Simulation summary

Compound; System; Functional; Remark; Result
GaAs (F-43m) with Bi on 6.25% of the As sites (1.4×10²¹ cm⁻³); periodic array of neutral dopants, at the undoped r2SCAN lattice, no spin-orbit coupling; LAK on r²SCAN geometries; not checked against measurements; "ΔE on doping of the lowest split VBM level -0.873 eV; Bloch spectral weight of the lowest level of the split VBM 7 %; change in energy with doping of the next-to-lowest level arising from valence band edge splitting 0.169 eV; share of the valence-band-edge spectral weight in the second-lowest split level 91 %"
P63mc phase of ZnO incorporating 2.6×10²¹ Nb atoms per cm³ in place of 6.25% of its Zn atoms; periodic dopants in charge state q = 0, undoped lattice parameters from r2SCAN, w/o SOC; r²SCAN; not checked against measurements; "dopant-induced shift ΔE of the lowest-lying sublevel of the majority-spin valence-band edge -0.557 eV; spectral weight carried by the lowest level split from the top of the valence band, for majority spin 7 %; energy of the second-lowest majority-spin VBM-derived level relative to the undoped VBM -0.016 eV; share of the valence-band-edge spectral weight in its second-lowest split component (majority spin) 72 %"
3C polytype of SiC (F-43m) with nitrogen substituting for 3.12% of the silicon at a dopant density of 1.5×10²¹ cm⁻³; periodic dopant array, charge state q = 0, cell fixed to the undoped r2SCAN lattice, local symmetry 3m, no SOC; r²SCAN; "not checked against measurements; the valence band edge is ill-defined"; "doping-induced shift of the lowest level of the split valence band edge (minority spin) -0.619 eV; minority-spin spectral weight of the lowest VBM sublevel 11 %; doping-induced valence-band-edge shift ΔE_v for the second-lowest split component (minority spin) -0.010 eV; 2nd-lowest E_v sublevel spectral weight (minority spin) 64 %; shift on doping of the third-lowest level into which the valence band edge splits (minority spin) 0.582 eV; spectral weight of the third-lowest level into which the valence band edge splits (minority spin) 21 %"
P63mc phase of ZnO incorporating 1.2×10²¹ Se atoms per cm³ in place of 2.78% of its O atoms; periodic dopants in charge state q = 0, undoped lattice parameters from r2SCAN, w/o SOC; r²SCAN; "not checked against measurements; the valence band edge is ill-defined"; "ΔE on doping of the lowest split VBM level -0.132 eV; Bloch spectral weight of the lowest level of the split VBM 44 %; change in energy with doping of the next-to-lowest level arising from valence band edge splitting 0.236 eV; share of the valence-band-edge spectral weight in the second-lowest split level 48 %"
4H-SiC (P63mc) with a substitutional Te concentration of 1.0×10²¹/cm³ (2.08% of C lattice sites); periodic array of neutral dopants, site beside 4 Si (hexagonal), at the undoped r2SCAN lattice, site symmetry m, no spin-orbit coupling; TASK on r²SCAN geometries; "not checked against measurements; another form is close in energy, and other methods may prefer it"; "ΔE on doping of the lowest split VBM level -0.411 eV; Bloch spectral weight of the lowest level of the split VBM 12 %; change in energy with doping of the next-to-lowest level arising from valence band edge splitting 0.056 eV; share of the valence-band-edge spectral weight in the second-lowest split level 45 %; shift on doping of the third-lowest level into which the valence band edge splits 0.205 eV; spectral weight of the third-lowest level into which the valence band edge splits 33 %"
Si:Al (Fd-3m, [Al] = 9.2×10²⁰ cm⁻³, 1.85% of Si sites); periodic dopants in charge state q = 0, undoped lattice parameters from r2SCAN, w/o SOC; r²SCAN; not checked against measurements; "ΔE on doping of the lowest split VBM level -0.583 eV; Bloch spectral weight of the lowest level of the split VBM 10 %; change in energy with doping of the next-to-lowest level arising from valence band edge splitting 0.166 eV; share of the valence-band-edge spectral weight in the second-lowest split level 89 %"
InGaZnO4 (R3m) with Y on 25% of the Zn sites (3.1×10²¹ cm⁻³); crystal with Ga and Zn in separate layers, periodic array of neutral dopants, at the undoped r2SCAN lattice, no spin-orbit coupling; HSE06 on r²SCAN geometries; "not checked against measurements; the valence band edge is ill-defined"; "ΔE on doping of the lowest split VBM level -0.903 eV; Bloch spectral weight of the lowest level of the split VBM 25 %; change in energy with doping of the next-to-lowest level arising from valence band edge splitting -0.756 eV; share of the valence-band-edge spectral weight in the second-lowest split level 11 %; shift on doping of the third-lowest level into which the valence band edge splits -0.365 eV; spectral weight of the third-lowest level into which the valence band edge splits 27 %"
Tl-doped SiGe (F-43m, 7.3×10²⁰ cm⁻³, 3.12% of Ge sites substituted); non-SOC calculation, ordered alloy host at its undoped r2SCAN lattice constants, periodic neutral impurity array; TASK on r²SCAN geometries; not checked against measurements; "ΔE on doping of the lowest split VBM level -0.858 eV; Bloch spectral weight of the lowest level of the split VBM 11 %; change in energy with doping of the next-to-lowest level arising from valence band edge splitting 0.209 eV; share of the valence-band-edge spectral weight in the second-lowest split level 88 %"
4H-SiC (P63mc) with a substitutional As concentration of 3.0×10²¹/cm³ (6.25% of C lattice sites); periodic neutral impurity centers of 3m symmetry, hexagonal site with a first shell of 4 Si, pristine r2SCAN lattice vectors, non-SOC calculation; TASK on r²SCAN geometries; "not checked against measurements; another form is close in energy, and other methods may prefer it; its carriers are neither clearly free nor bound; the valence band edge is ill-defined"; "ΔE on doping of the lowest split VBM level -0.391 eV; Bloch spectral weight of the lowest level of the split VBM 49 %; change in energy with doping of the next-to-lowest level arising from valence band edge splitting 0.757 eV; share of the valence-band-edge spectral weight in the second-lowest split level 44 %"
Al-substituted Si3Ge (P-4m2, 2.08% of Ge atoms replaced, dopant density 2.5×10²⁰ cm⁻³); non-SOC calculation, ordered alloy host at its undoped r2SCAN lattice constants, periodic neutral impurity array; LAK on r²SCAN geometries; not checked against measurements; "ΔE on doping of the lowest split VBM level -0.257 eV; Bloch spectral weight of the lowest level of the split VBM 7 %; change in energy with doping of the next-to-lowest level arising from valence band edge splitting 0.060 eV; share of the valence-band-edge spectral weight in the second-lowest split level 91 %"
R3m-phase InGaZnO4 doped on the Zn site at Sc/(Sc + Zn) = 25 at.% (3.1×10²¹ Sc atoms/cm³); crystalline, Ga and Zn in distinct layers, ordered neutral dopants, lattice constants fixed at pristine r2SCAN values, SOC neglected; TASK on r²SCAN geometries; "not checked against measurements; the valence band edge is ill-defined"; "ΔE on doping of the lowest split VBM level -1.006 eV; Bloch spectral weight of the lowest level of the split VBM 17 %; change in energy with doping of the next-to-lowest level arising from valence band edge splitting -0.499 eV; share of the valence-band-edge spectral weight in the second-lowest split level 48 %; shift on doping of the third-lowest level into which the valence band edge splits 6.368 eV; spectral weight of the third-lowest level into which the valence band edge splits 10 %"
3C-SiC (F-43m) at a substitutional In doping level of 7.6×10²⁰/cm³ (1.56% of Si sites); periodic dopants in charge state q = 0, undoped lattice parameters from r2SCAN, w/o SOC; TASK on r²SCAN geometries; "not checked against measurements; its carriers are neither clearly free nor bound; the valence band edge is ill-defined"; "doping-induced shift of the lowest level of the split valence band edge (minority spin) -0.181 eV; minority-spin spectral weight of the lowest VBM sublevel 51 %; doping-induced valence-band-edge shift ΔE_v for the second-lowest split component (minority spin) 0.261 eV; 2nd-lowest E_v sublevel spectral weight (minority spin) 46 %"
3C polytype of SiC (F-43m) with gallium substituting for 3.7% of the silicon at a dopant density of 1.8×10²¹ cm⁻³; periodic dopants in charge state q = 0, undoped lattice parameters from r2SCAN, w/o SOC; TASK on r²SCAN geometries; not checked against measurements; "ΔE on doping of the lowest split VBM level -0.431 eV; Bloch spectral weight of the lowest level of the split VBM 20 %; change in energy with doping of the next-to-lowest level arising from valence band edge splitting 0.208 eV; share of the valence-band-edge spectral weight in the second-lowest split level 78 %"
heavily zirconium-doped In2O3 (Ia-3) with 6.25% indium-site substitution (1.9×10²¹ cm⁻³); ordered neutral dopants, site CN = 6 (O neighbors), undoped-host lattice (r2SCAN), site sym. 2, w/o SOC; LAK on r²SCAN geometries; "not checked against measurements; another form is close in energy, and other methods may prefer it"; "ΔE on doping of the lowest split VBM level -0.155 eV; Bloch spectral weight of the lowest level of the split VBM 38 %; change in energy with doping of the next-to-lowest level arising from valence band edge splitting -0.064 eV; share of the valence-band-edge spectral weight in the second-lowest split level 51 %"
heavily thallium-doped In2O3 (Ia-3) with 6.25% indium-site substitution (1.9×10²¹ cm⁻³); ordered neutral dopants, site CN = 6 (O neighbors), undoped-host lattice (r2SCAN), site sym. 2, w/o SOC; HSE06 on r²SCAN geometries; "not checked against measurements; another form is close in energy, and other methods may prefer it"; "ΔE on doping of the lowest split VBM level -0.008 eV; Bloch spectral weight of the lowest level of the split VBM 74 %; change in energy with doping of the next-to-lowest level arising from valence band edge splitting 0.101 eV; share of the valence-band-edge spectral weight in the second-lowest split level 22 %"
3C-SiC (F-43m) at a substitutional Al doping level of 7.6×10²⁰/cm³ (1.56% of C sites); periodic dopants in charge state q = 0, undoped lattice parameters from r2SCAN, w/o SOC; LAK on r²SCAN geometries; not checked against measurements; "dopant-induced shift ΔE of the lowest-lying sublevel of the majority-spin valence-band edge -0.118 eV; spectral weight carried by the lowest level split from the top of the valence band, for majority spin 85 %; energy of the second-lowest majority-spin VBM-derived level relative to the undoped VBM 1.214 eV; share of the valence-band-edge spectral weight in its second-lowest split component (majority spin) 11 %"
3C-SiC (F-43m) at a substitutional B doping level of 7.6×10²⁰/cm³ (1.56% of C sites); periodic dopants in charge state q = 0, undoped lattice parameters from r2SCAN, w/o SOC; LAK on r²SCAN geometries; "not checked against measurements; its carriers are neither clearly free nor bound; the valence band edge is ill-defined"; "doping-induced shift of the lowest level of the split valence band edge (minority spin) -0.182 eV; minority-spin spectral weight of the lowest VBM sublevel 51 %; doping-induced valence-band-edge shift ΔE_v for the second-lowest split component (minority spin) 0.340 eV; 2nd-lowest E_v sublevel spectral weight (minority spin) 48 %"
β-Ga2O3 (space group C2/m) doped with 1.6×10²¹ cm⁻³ B (4.17% substitution on the Ga sublattice); periodic neutral impurity centers of C_1h symmetry, 4 O in the first coordination shell, pristine r2SCAN lattice vectors, non-SOC calculation; HSE06 on r²SCAN geometries; "not checked against measurements; another form is close in energy, and other methods may prefer it"; "ΔE on doping of the lowest split VBM level 0.051 eV; Bloch spectral weight of the lowest level of the split VBM 65 %; change in energy with doping of the next-to-lowest level arising from valence band edge splitting 0.203 eV; share of the valence-band-edge spectral weight in the second-lowest split level 8 %"
3C polytype of SiC (F-43m) with aluminum substituting for 3.12% of the carbon at a dopant density of 1.5×10²¹ cm⁻³; periodic dopants in charge state q = 0, undoped lattice parameters from r2SCAN, w/o SOC; HSE06 on r²SCAN geometries; "not checked against measurements; the valence band edge is ill-defined"; "dopant-induced shift ΔE of the lowest-lying sublevel of the majority-spin valence-band edge -0.306 eV; spectral weight carried by the lowest level split from the top of the valence band, for majority spin 74 %; energy of the second-lowest majority-spin VBM-derived level relative to the undoped VBM 1.223 eV; share of the valence-band-edge spectral weight in its second-lowest split component (majority spin) 22 %"
3C-SiC (F-43m) at a substitutional Al doping level of 7.6×10²⁰/cm³ (1.56% of Si sites); periodic dopants in charge state q = 0, undoped lattice parameters from r2SCAN, w/o SOC; r²SCAN; not checked against measurements; "ΔE on doping of the lowest split VBM level -0.342 eV; Bloch spectral weight of the lowest level of the split VBM 9 %; change in energy with doping of the next-to-lowest level arising from valence band edge splitting 0.070 eV; share of the valence-band-edge spectral weight in the second-lowest split level 90 %"
R3m-phase InGaZnO4 doped on the Zn site at W/(W + Zn) = 25 at.% (3.1×10²¹ W atoms/cm³); Ga/Zn layer-ordered crystal, periodic neutral dopants on C_s sites, pristine r2SCAN cell, no SOC; LAK on r²SCAN geometries; "not checked against measurements; another form is close in energy, and other methods may prefer it; its carriers are neither clearly free nor bound; the valence band edge is ill-defined"; "dopant-induced shift ΔE of the lowest-lying sublevel of the majority-spin valence-band edge -0.976 eV; spectral weight carried by the lowest level split from the top of the valence band, for majority spin 9 %; energy of the second-lowest majority-spin VBM-derived level relative to the undoped VBM -0.508 eV; share of the valence-band-edge spectral weight in its second-lowest split component (majority spin) 13 %; shift on doping of the third-lowest level into which the valence band edge splits (majority spin) -0.467 eV; spectral weight of the third-lowest level into which the valence band edge splits (majority spin) 17 %"
R3m-phase InGaZnO4 doped on the Zn site at Sb/(Sb + Zn) = 25 at.% (3.1×10²¹ Sb atoms/cm³); Ga/Zn layer-ordered crystal, periodic neutral dopants on C_s sites, pristine r2SCAN cell, no SOC; LAK on r²SCAN geometries; "not checked against measurements; its carriers are neither clearly free nor bound; the valence band edge is ill-defined"; "ΔE on doping of the lowest split VBM level -0.804 eV; Bloch spectral weight of the lowest level of the split VBM 8 %; change in energy with doping of the next-to-lowest level arising from valence band edge splitting -0.451 eV; share of the valence-band-edge spectral weight in the second-lowest split level 45 %"
cubic In2O3 (space group Ia-3) in which Tl replaces 3.12% of the In atoms (9.5×10²⁰ cm⁻³); ordered neutral dopants, site CN = 6 (O neighbors), undoped-host lattice (r2SCAN), site sym. 2, w/o SOC; r²SCAN; "not checked against measurements; another form is close in energy, and other methods may prefer it"; "ΔE on doping of the lowest split VBM level -0.001 eV; Bloch spectral weight of the lowest level of the split VBM 72 %; change in energy with doping of the next-to-lowest level arising from valence band edge splitting 0.063 eV; share of the valence-band-edge spectral weight in the second-lowest split level 23 %"
Si (Fd-3m) with N on 1.85% of the Si sites (9.2×10²⁰ cm⁻³); periodic array of neutral dopants, at the undoped r2SCAN lattice, site symmetry 3m, no spin-orbit coupling; TASK on r²SCAN geometries; "not checked against measurements; another form is close in energy, and other methods may prefer it"; "doping-induced shift of the lowest level of the split valence band edge (minority spin) -0.057 eV; minority-spin spectral weight of the lowest VBM sublevel 61 %; doping-induced valence-band-edge shift ΔE_v for the second-lowest split component (minority spin) 0.002 eV; 2nd-lowest E_v sublevel spectral weight (minority spin) 27 %"